r²SCAN+U run on BaNdMn₂O₆ [#123] finished: second-order elastic constant C11 = 298 GPa, second-order elastic constant C12 = 121 GPa, second-order elastic constant C13 = 115 GPa, second-order elastic constant C33 = 302 GPa, second-order elastic constant C44 = 116 GPa, second-order elastic constant C66 = 120 GPa
r²SCAN+rVV10 run on Ca₆PdSb₂ [#189] finished: DOS(EF) = 0.47 per eV per atom
r2SCAN run on LiEu₂RhN₂ [#47] finished: μ_Eu = 6.52 μ_B, μ_Rh = -0.05 μ_B
r²SCAN+rVV10 run on C₁₀H₁₀Br₂CdN₂S₂ [#43] finished: electron effective mass m* = 5.20 mₑ